Computed values

crystal	symmetry	method	hyperbolic bandwidth [eV]	average imaginary part of the interband relative permittivity (800–2500 nm)
Al5PtRhCa	Imm2	DFT (r2SCAN)	0.00	40
Zn11AgSc	C2/m	DFT (r2SCAN)	0.00	43